DFT results

| compound | symmetry | case | functional | result |
|---|---|---|---|---|
| Pt$_7$Ni$_2$ intermetallic | P$\bar{3}$1m | - | r²SCAN | density of states N(E) averaged over approximately E$_F$ ± 0.2 eV 0.870 states/eV per atom; spin polarization near the Fermi level -24.43 %; largest local spin magnetic moment μ$_{spin}$ 1.224 Bohr magnetons |
| RbMoPO5Cl | P4/nmm | (100) face, 6.5 Å thin film | HSE06 | ionisation energy 6.08 eV |
| WMoS$_2$Se$_2$ | Pmn2$_1$ | niobium replacing tungsten, 1 in 4 | rVV10 | energy of substitution -0.87 eV |
| Ta5Mo4Co | P4/mmm | (110) surface, 6.8 Å film | HSE06 | density of states N(E) averaged over approximately E$_F$ ± 0.2 eV 0.658 states/eV per atom; spin polarization near the Fermi level -13.71 %; largest local spin magnetic moment μ$_{spin}$ 1.879 Bohr magnetons |
| GaAl$_3$As$_2$Sb$_2$ (11$\bar{2}$0) | P3m1 | 4.2 Å film | r²SCAN | ionisation energy 5.65 eV |
| Ag$_3$Cu$_4$ intermetallic | Cm | - | PET-OMAD-S (machine-learned potential) | bulk elastic modulus 134 GPa |
| magnesium zinc fluoride MgZn$_2$F$_6$ | P$\bar{3}$1m | (10$\bar{1}$0) face, 8.8 Å film | HSE06 | calculated band gap 6.69 eV |
| strontium niobium oxide Sr$_3$Nb$_4$O$_{12}$ | Im$\bar{3}$ | - | HSEsol | density of states N(E) averaged over approximately E$_F$ ± 0.4 eV 0.141 states/eV per atom |